Computed values

r2SCAN+rVV10 run on GeSiN2O (Cm), (010) face, 9.0 Å thin film finished: surface energy = 2.2 J m⁻²
r²SCAN run on Hf2N2Se (P-3m1), (10-11) face, 8.4 Å thin film finished: surface energy = 2.2 J m⁻²
LDA run on NiAs-type chromium monoantimonide, (11-20) face, 4.0 Å thin film finished: surface energy = 1.2 J m⁻²
GGA-PBE run on baddeleyite-type titanium(IV) oxide, (001) face, 5.0 Å thin film finished: surface energy = 0.5 J m⁻²; vs measured: TiO2 (rutile, P42/mnm): mean surface energy 2.2 J/m² (calorimetry)
GGA-PBEsol run on TiIrSi2 (P21/m), (010) face, 6.0 Å thin film finished: surface energy = 1.7 J m⁻²
GGA-PBEsol run on orthorhombic platinum monosilicide, (100) face, 11.1 Å thin film finished: surface energy = 1.7 J m⁻²
GGA-PBE run on In2AlP2As (P3m1), (11-20) face, 6.2 Å thin film finished: surface energy = 0.7 J m⁻²
MACE-MPA-0 (machine-learned potential) run on MnFe2Co (P4mm), (110) face, 5.9 Å thin film finished: surface energy = 2.3 J m⁻²
GGA-PBEsol run on MgCdZn2S4 (P3m1), (11-20) face, 9.8 Å thin film finished: surface energy = 0.5 J m⁻²
r2SCAN+rVV10 run on niobium monophosphide (I41md), (110) face, 5.9 Å thin film (remark: doubtful: it includes the strain energy of another functional's geometry) finished: surface energy = 2.5 J m⁻²
revPBE run on CoCu2 (I4/mmm), (110) face, 8.7 Å thin film (remark: doubtful: it includes the strain energy of another functional's geometry) finished: surface energy = 1.8 J m⁻²
PET-OMat-S (machine-learned potential) run on FeNiSi4 (R-3m), (11-20) face, 3.8 Å thin film finished: surface energy = 1.5 J m⁻²
PET-OMat-S (machine-learned potential) run on HfVO4 (Cmmm), (010) face, 6.6 Å thin film finished: surface energy = 0.7 J m⁻²
optB86b-vdW run on PdSbTe (P213), (001) face, 13.3 Å thin film (remark: doubtful: it includes the strain energy of another functional's geometry) finished: surface energy = 0.7 J m⁻²
LDA run on L21 TiCo2Sn, (110) face, 6.5 Å thin film (remark: doubtful: it includes the strain energy of another functional's geometry) finished: surface energy = 2.0 J m⁻²
MACE-MPA-0 (machine-learned potential) run on D011 nickel trialuminide, (010) face, 11.0 Å thin film finished: surface energy = 1.5 J m⁻²
revPBE+D3(BJ) run on antifluorite disodium telluride, (110) face, 10.4 Å thin film (remark: doubtful: it includes the strain energy of another functional's geometry) finished: surface energy = 0.5 J m⁻²
GGA-PBEsol run on Ba3Sr (Fm-3m), (110) face, 13.7 Å thin film finished: surface energy = 0.4 J m⁻²
LDA (VWN) run on CsCl-type PdAl, (110) face, 6.5 Å thin film (remark: doubtful: it includes the strain energy of another functional's geometry) finished: surface energy = 1.5 J m⁻²
PET-MAD-S 1.6 (machine-learned potential) run on NbAl12 (Im-3), (001) face, 7.6 Å thin film finished: surface energy = 1.2 J m⁻²
GGA-PBEsol run on WMoSi4 (Cmmm), (010) face, 3.9 Å thin film (remark: doubtful: it includes the strain energy of another functional's geometry) finished: surface energy = 2.7 J m⁻²
r²SCAN run on pyrite-type palladium diarsenide, (001) face, 6.0 Å thin film (remark: doubtful: it includes the strain energy of another functional's geometry) finished: surface energy = 0.8 J m⁻²
PET-OMat-S (machine-learned potential) run on Ni3Ga4 (C2/m), (001) face, 13.9 Å thin film finished: surface energy = 1.1 J m⁻²
GGA-PBE run on W3Ni (Pm-3m), (111) face, 6.7 Å thin film (remark: doubtful: it includes the strain energy of another functional's geometry) finished: surface energy = 2.8 J m⁻²
MACE-MPA-0 (machine-learned potential) run on In (I4/mmm), (110) surface, 9.7 Å film (remark: doubtful) finished: surface energy = 0.4 J m⁻²; vs measured: In (I4/mmm): mean surface energy 0.674 J/m² (high temperature, near melting point)
PET-OMat-S (machine-learned potential) run on CrMoCN (P3m1), (11-20) face, 4.2 Å thin film finished: surface energy = 2.4 J m⁻²
PET-OMAD-S (machine-learned potential) run on Ca2Cl3Br (P-6m2), (11-20) surface, 11.8 Å film finished: surface energy = 0.1 J m⁻²
GGA-PBEsol run on clinopyroxene magnesium metagermanate, (001) face, 10.3 Å thin film (remark: doubtful: it includes the strain energy of another functional's geometry) finished: surface energy = 1.3 J m⁻²
PET-OMAD-S (machine-learned potential) run on SrPd2As2 (P4/nmm), (100) face, 4.4 Å thin film finished: surface energy = 0.7 J m⁻²
r²SCAN run on zinc-blende ZnS (F-43m), (110) face, 7.6 Å thin film finished: surface energy = 0.5 J m⁻²
MACE-MPA-0 (machine-learned potential) run on HfReSi (P-62m), (10-10) face, 6.0 Å thin film finished: surface energy = 2.8 J m⁻²
LDA run on B33 ZrNi (Cmcm), (010) surface, 19.7 Å film (remark: doubtful: it includes the strain energy of another functional's geometry) finished: surface energy = 1.9 J m⁻²